Simulation summary

FeCr<sub>2</sub>F<sub>9</sub> [Cmcm] by r2SCAN meta-GGA -> total magnetic moment per atom 0.00 μB/atom
Co<sub>8</sub>Ta<sub>3</sub>Al [P3m1] by DFT (PBE) -> total magnetic moment per atom 0.07 μB/atom
Co<sub>3</sub>Ru [R-3m], -3% biaxial strain in (0001), no Poisson relaxation by DFT (PBEsol) -> total magnetic moment per atom 0.95 μB/atom
Ni<sub>3</sub>Cr<sub>3</sub>Li<sub>4</sub>O<sub>12</sub> [F222] by PBE+U -> total magnetic moment per atom 0.46 μB/atom
Cr<sub>2</sub>HfN<sub>3</sub> [I4/mmm] by r2SCAN meta-GGA -> total magnetic moment per atom 0.97 μB/atom
Sb<sub>2</sub>Sr<sub>2</sub>CaFe<sub>2</sub>O<sub>8</sub> [I4/mmm] by optB88-vdW -> total magnetic moment per atom 0.36 μB/atom
RuPt<sub>2</sub>CoSi<sub>4</sub> [Pm], P = 6 GPa by DFT-LDA -> total magnetic moment per atom 0.00 μB/atom
CrFe2Co2Ni7 [P-4m2] by DFT-LDA -> total magnetic moment per atom 0.96 μB/atom
EuIr4In2Si4 [I-42m] by PBE+U -> total magnetic moment per atom 0.00 μB/atom
BiNiCuAg [F-43m], lattice fixed to that of AgCuNiSn by DFT (PBE) -> total magnetic moment per atom 0.00 μB/atom
CuMnTe<sub>2</sub> [P-3m1], under +3% shear between [11-20] and [0001] by DFT (PBE) -> total magnetic moment per atom 1.00 μB/atom
VWO<sub>3</sub>F<sub>2</sub> [Cmcm] by r2SCAN meta-GGA -> total magnetic moment per atom 0.43 μB/atom
NiMnCl<sub>4</sub> [Cmmm], under +2.25% shear between [001] and [010] by HSE06 hybrid DFT -> total magnetic moment per atom 0.50 μB/atom
MoVO<sub>5</sub> [P4/n] by rSCAN -> total magnetic moment per atom 0.14 μB/atom
SnCuF<sub>6</sub> [R-3], -2% axial strain in the [0001] direction by DFT (PBEsol) -> total magnetic moment per atom 0.12 μB/atom
Ru<sub>2</sub>Ge [P6<sub>3</sub>/mmc], P = 4.5 GPa by DFT-LDA -> total magnetic moment per atom 0.12 μB/atom